DFT results

We ran PBE0-D3(BJ) on gaseous GaF3 and found that its R(Ga-F), central atom-ligand is 1.715 angstrom, its IAO charge on the central Ga is 1.61 e and its atoms-in-molecules (AIM) charge of the central Ga atom is 2.08 e. When the complex of GaHF2 with BH2F formed when GaF3 and BH3 exchange ligands in the gas phase (spin singlet) is calculated with ωB97X-D3(BJ), the distance between the Ga and F atoms whose bond is broken in the reaction is 1.94 angstrom, the Mayer bond order of the reaction's scissile Ga–F bond is 0.50, the distance between the B and H atoms whose bond is broken in the reaction is 3.66 angstrom, the Mayer bond order of the reaction's scissile B–H bond is 0.00, the Ga-H bond distance (bond that forms during the reaction) is 1.53 angstrom and the MBO of the Ga–H bond that forms in the reaction is 0.97. We ran PBE0-D3(BJ) on gaseous GaF2 and found that its R(Ga-F), central atom-ligand is 1.749 angstrom, its IAO charge on the central Ga is 1.08 e and its atoms-in-molecules (AIM) charge of the central Ga atom is 1.41 e. We ran ωB97X-D3(BJ) on gaseous GaFCl2⁺ (doublet, cation of: dichlorofluorogallium) and found that its internuclear separation R(Ga–F) is 1.686 angstrom, its center-to-ligand Ga-Cl separation is 2.152 angstrom, its Cl-Ga-Cl bond angle is 79 °, its minimum Cl-Ga-F angle is 140 ° and its largest Cl–Ga–F bond angle is 141 °. When the pre-reaction complex of the gas-phase protolysis GaF3 + N2H4 → Ga(NH2NH)F2 + HF (spin singlet) is calculated with ωB97X-D3(BJ), the distance between the Ga and F atoms whose bond is broken in the reaction is 1.77 angstrom, the Mayer bond order of the reaction's scissile Ga–F bond is 0.92, the distance between the H and N atoms whose bond is broken in the reaction is 1.02 angstrom, the Mayer bond order of the reaction's scissile H–N bond is 0.98, the Ga-N bond distance (bond that forms during the reaction) is 2.05 angstrom and the MBO of the Ga–N bond that forms in the reaction is 0.59.